DFT results

## Cr-Rh-Ir-Ga compound CrRh₄IrGa₂ (space group P4/mmm, #123)
DFT-r2SCAN results
Drude plasma energy ħΩ_p: 3.07 eV
Fermi velocity v_F (rms): 3.08 ×10⁵ m/s
ρλ: 17.4 ×10⁻¹⁶ Ω m²
minimum plasma frequency: 2.69 eV
ω_p,max: 3.25 eV
resistivity × MFP along the best axis: 15.5 ×10⁻¹⁶ Ω m²

## Ta-Ag-Au compound TaAgAu₂ (space group P4/mmm, #123)
DFT-r2SCAN results
bulk elastic modulus: 156 GPa

## Zr-Mo-Al compound Zr₂MoAl (space group P4/mmm, #123)
DFT-r2SCAN results
bulk elastic modulus: 128 GPa

## Zr-Nb compound Zr₅Nb (space group Cmmm, #65)
DFT-r2SCAN results
density of electronic states at ε_F: 1.53 per eV per atom

## Sr-Co-Sn compound SrCo₂Sn₈ (space group Cccm, #66)
DFT-r2SCAN results
occupation n_3d per Co atom: 8.1
DOS-weighted average of E − E_F over occupied Co 3d states: -1.66 eV
occupation n_5s per Sn atom: 1.5
DOS-weighted average of E − E_F over occupied Sn 5s states: -7.16 eV
occupation n_5p per Sn atom: 2.6
DOS-weighted average of E − E_F over occupied Sn 5p states: -3.22 eV

## SnAsSe₄ (space group C2/m, #12)
r2SCAN+rVV10 results
partial DOS of Sn 5s states at E_F per eV and Sn atom: 0.017
partial DOS of Sn 5p states at E_F per eV and Sn atom: 0.015
partial DOS of As 4s states at E_F per eV and As atom: 0.37
partial DOS of As 4p states at E_F per eV and As atom: 0.033
partial DOS of Se 4p states at E_F per eV and Se atom: 0.47

## Sc-Ni-Pd compound Sc₅Ni₂Pd (space group I4/mcm, #140)
DFT-r2SCAN results
ε″ (interband, 3 eV): 12
ε″ (interband, 5 eV): 6.2

## Ag₂AuSbTe₄ (space group P2/m, #10)
r2SCAN+rVV10 results
Drude plasma energy ħΩ_p: 3.87 eV
Fermi velocity v_F (rms): 6.66 ×10⁵ m/s
ρλ: 23.0 ×10⁻¹⁶ Ω m²
minimum plasma frequency: 2.55 eV
ω_p,max: 4.47 eV
resistivity × MFP along the best axis: 17.5 ×10⁻¹⁶ Ω m²

## Li₅GaS₄ (lithium gallium sulfide) (space group P2₁/m, #11)
DFT-r2SCAN results
electric field gradient V_zz at Ga: -0.96 ×10²¹ V/m²
quadrupole asymmetry parameter for gallium: 0.37
unsigned quadrupole coupling constant (QCC) of Ga: 3.95 MHz
highest Ga NQR frequency: 2.02 MHz

## Co-Ni-Cu compound CoNi₆Cu (space group P4/mmm, #123)
DFT-r2SCAN results
NN Co–Ni separation: 2.45 Å
nearest-neighbour Ni–Ni distance: 2.45 Å
NN Ni–Cu separation: 2.47 Å

## C₈H₈CdN₆S₂ (space group P2₁/c, #14)
r2SCAN+rVV10 results
stiffness coefficient c44: 10.4 GPa
stiffness coefficient c55: 5.3 GPa
stiffness coefficient c66: 7.2 GPa
stiffness coefficient c15: 4.9 GPa
stiffness coefficient c25: -0.8 GPa
stiffness coefficient c35: 0.4 GPa

## CsNaZnS₂ (cesium sodium zinc sulfide) (space group C2/c, #15)
r2SCAN+rVV10 results
energy separation between the two highest valence bands: 0.03 eV